DFT results

Crystal; Space group; Theory; Density [g/cm³]; E_compound − E_competing phases [meV atom⁻¹]; Cohesive energy per atom [eV atom⁻¹]
ZnAu₂SiSe₄; I4̄; r²SCAN; 7.02; 139; 3.19